First-principles data

r²SCAN predicts that hexagonal CoNiGe in P6₃/mmc has an E_f of -0.13 eV/atom.
r²SCAN+U gives Li5V3O8 in P1 an E_f of -2.46 eV/atom.
r²SCAN predicts that hexagonal LaCo₃ in P6₃/mmc has an E_f of -0.04 eV/atom.
r²SCAN predicts that ZnFe4N5 in I-4 has an E_f of -0.08 eV/atom.